Compound  Space group  Functional  a-axis hole effective mass [m_e]  Hole effective mass along the b axis [m_e]  Effective mass of holes in the c direction [m_e]
Li₂CuN  #62  r2SCAN meta-GGA  1.2  2.2  4.3